Computed values

Formula & Symmetry & Method & Calculated band gap [eV] \\
\hline
SrRh₂SiGe & No. 8 & vdW-DF-cx & 0.0 \\
Sr₂RuS₄ & No. 139 & HSE06 hybrid DFT & 0.0 \\
V₄Fe₅Ge & No. 123 & WC & 0.0 \\
Y5O7 & C2/m & HISS & 0.0 \\